First-principles data

| Formula | Case | Theory | Remark | Core-level C 1s binding-energy shift (relative to C bonded to 3 H and O in gaseous Hf(OMe)4) [eV] |
|---|---|---|---|---|
| amorphous SiO2 with 4.1 OH per nm² | C atom (in C2H6HfO2; bonded to 3 H and O; 0.9 Å above the adsorbate-free surface's top heavy atom) of the adsorbed product of the step O-H* + O-Hf(OMe)3* → (O)2Hf(OMe)2* + MeOH (earlier: Hf(OMe)4 monomer binds at O-H and loses OMe as MeOH), coverage 0.69 per nm² | PBEsol ΔSCF on r2SCAN+rVV10 geometries | not checked against measurements; one small patch, and a learned potential made the glass; the surface is metastable, as it has a lower form; the product may have lower forms | 0.56 |